Simulation summary

At the DFT (r2SCAN) level, an interstitial Ru atom (Ruᵢ) in monoclinic hafnium(IV) oxide (P2₁/c) shows a minimum Ru–O interatomic distance in charge state -2 of 2.04 angstrom. At the hybrid DFT (HSE06) level, interstitial Ru in anatase TiO2 (I41/amd) shows a minimum Ru–O interatomic distance in charge state +3 of 1.95 angstrom and a minimum Ru–O interatomic distance in charge state +2 of 2.00 angstrom. At the DFT (r2SCAN) level, interstitial Ru in alpha-TeO2 (P41212) (remark: this charge state isn't settled) shows a minimum Ru–O interatomic distance in charge state -2 of 1.95 angstrom. At the hybrid DFT (HSE06) level, a substitutional Ru impurity at the Ti site (Ru_Ti) in rhombohedral Pb₂ZrTiO₆ (lead zirconate titanate 50/50) (R3m) shows a minimum Ru–O interatomic distance in charge state +3 of 1.77 angstrom, a Δr(Ru) from the lattice site, q = +3 of 0.14 angstrom, a minimum Ru–O interatomic distance in charge state +2 of 1.82 angstrom, a Δr(Ru) from the lattice site, q = +2 of 0.11 angstrom, a minimum Ru–O interatomic distance in charge state +1 of 1.90 angstrom and a Δr(Ru) from the lattice site, q = +1 of 0.11 angstrom. At the DD-RSH-CAM level, interstitial Ru in rhombohedral YOF (R-3m) shows a minimum Ru–O interatomic distance in charge state +5 of 1.93 angstrom, a minimum Ru–O interatomic distance in charge state +4 of 1.96 angstrom, a minimum Ru–O interatomic distance in charge state +3 of 2.09 angstrom, a minimum Ru–O interatomic distance in charge state +2 of 2.14 angstrom, a minimum Ru–O interatomic distance in charge state +1 of 2.17 angstrom and a minimum Ru–O interatomic distance in charge state 0 of 2.36 angstrom. According to DD-RSH-CAM, Ru on Al's site in rhombohedral LaAlO3 (R-3c) has a minimum Ru–O interatomic distance in charge state 0 of 1.99 angstrom, a Δr(Ru) from the lattice site, q = 0 of 0.00 angstrom, a minimum Ru–O interatomic distance in charge state -1 of 2.06 angstrom and a Δr(Ru) from the lattice site, q = -1 of 0.00 angstrom. According to DD-RSH-CAM, a substitutional Ru impurity at the Li site (Ru_Li) in ferroelectric lithium metaniobate (R3c) (remark: this charge state isn't settled) has a minimum Ru–O interatomic distance in charge state +7 of 1.82 angstrom, a Δr(Ru) from the lattice site, q = +7 of 0.33 angstrom, a minimum Ru–O interatomic distance in charge state +6 of 1.84 angstrom, a Δr(Ru) from the lattice site, q = +6 of 0.36 angstrom, a minimum Ru–O interatomic distance in charge state +5 of 1.87 angstrom and a Δr(Ru) from the lattice site, q = +5 of 0.29 angstrom. At the DD-RSH-CAM level, Ru on Ti's site in cubic SrTiO3 (Pm-3m) shows a minimum Ru–O interatomic distance in charge state +4 of 1.82 angstrom, a Δr(Ru) from the lattice site, q = +4 of 0.00 angstrom, a minimum Ru–O interatomic distance in charge state +3 of 1.88 angstrom, a Δr(Ru) from the lattice site, q = +3 of 0.01 angstrom, a minimum Ru–O interatomic distance in charge state +2 of 1.86 angstrom and a Δr(Ru) from the lattice site, q = +2 of 0.00 angstrom. At the DFT (r2SCAN) level, a substitutional Ru impurity at the Zr site (Ru_Zr) in monoclinic zirconium(IV) oxide (P2₁/c) shows a minimum Ru–O interatomic distance in charge state +4 of 1.83 angstrom, a Δr(Ru) from the lattice site, q = +4 of 0.04 angstrom, a minimum Ru–O interatomic distance in charge state -1 of 2.00 angstrom, a Δr(Ru) from the lattice site, q = -1 of 0.22 angstrom, a minimum Ru–O interatomic distance in charge state -2 of 2.03 angstrom and a Δr(Ru) from the lattice site, q = -2 of 0.34 angstrom. According to hybrid DFT (HSE06), interstitial Ru in alpha-quartz GeO2 (P3121) has a minimum Ru–O interatomic distance in charge state +4 of 1.83 angstrom, a minimum Ru–O interatomic distance in charge state +3 of 1.89 angstrom, a minimum Ru–O interatomic distance in charge state +2 of 2.05 angstrom, a minimum Ru–O interatomic distance in charge state +1 of 1.98 angstrom and a minimum Ru–O interatomic distance in charge state 0 of 2.10 angstrom. According to hybrid DFT (HSE06), a substitutional Ru impurity at the Ti site (Ru_Ti) in tetragonal perovskite barium metatitanate (remark: the perfect host is probably unstable at 0 K) has a minimum Ru–O interatomic distance in charge state +4 of 1.82 angstrom, a Δr(Ru) from the lattice site, q = +4 of 0.15 angstrom, a minimum Ru–O interatomic distance in charge state +3 of 1.82 angstrom, a Δr(Ru) from the lattice site, q = +3 of 0.16 angstrom, a minimum Ru–O interatomic distance in charge state +2 of 1.86 angstrom and a Δr(Ru) from the lattice site, q = +2 of 0.12 angstrom.